Simulation summary

When the etch step (*O)3Si(OSi(CH3)3) + HF(g) → (*O)3SiF + Si(CH3)3(OH)(g) (HF replacing OSi(CH3)3) on amorphous SiO2 with 2.1 OSiMe3 and 2.1 OH per nm² (at the Si that starts bonded to O at 1.59, O at 1.61, O at 1.65 and O at 1.65 Å, whose 1.59 Å bond breaks, 1.45 nm² cell) is calculated with RPBE//r2SCAN+rVV10 (remark: not checked against measurements; one patch of a glass that a learned potential made; one site of one small amorphous model), the energy of adsorption before reaction (negative = favourable) is -0.15 eV, the overall reaction energy (isolated reactants to isolated products) is -0.76 eV, the energy of the adsorbed products relative to the separated reactants is -0.60 eV and the desorption energy of the gas-phase product is -0.16 eV.

When the etch step (*Si)2(*SiH)SiF + HF(g) → (*Si)2SiF2 + *SiH2 (HF breaking the Si-Si dimer bond) on Si(100)-(2×1), with one H on each dimer atom (1.18 nm² cell) is calculated with ωB97M-V//r2SCAN+rVV10 with a CCSD(T) cluster correction (remark: not checked against measurements), the adsorption energy of the reactant in the initial state, negative when bound is -0.35 eV and the reaction energy from the separated reactants to the product is -1.57 eV.